- AuInGeS4 (space group I-4): GGA-PBEsol hole mass (harmonic mean over directions) 0.356 m_e
- C9H5N (space group P-1), biaxially strained by -0.75% in the (001) plane: rVV10 hole mass (harmonic mean over directions) 3.333 m_e, energy relative to the unstrained cell 0.076 meV/atom, mean in-plane stress, positive in tension -0.162 GPa
- lanthanum lutetium oxide (space group P3m1), uniaxial strain ε = +1.5% along [11-20]: r²SCAN hole mass (harmonic mean over directions) 1.241 m_e, energy relative to the unstrained cell 0.024 meV/atom, uniaxial stress, positive in tension 0.148 GPa
- SrPdO3 (space group P6_3/mmc): vdW-DF3-opt1 hole mass (harmonic mean over directions) 2.113 m_e